DFT results

cadmium mercury zinc telluride (CdHgZnTe3) [#9] was studied in HSE03 (remark: doubtful: it includes the strain energy of another functional's geometry), where its energy relative to the Cm order with 71% unlike pairs equals -0.119 meV/atom.
Within PBE+D3(BJ), InGaAlP3 [Cc] (remark: doubtful: it includes the strain energy of another functional's geometry) is found to have an energy relative to the Cm order with 71% unlike pairs of -1.208 meV/atom.
Within DFT (PBE), Cd3SSeTe [#8] (ordered Cm structure with 57% unlike-atom pairs) (remark: doubtful: it includes the strain energy of another functional's geometry) is found to have an energy relative to the Cm order with 71% unlike pairs of 1.575 meV/atom.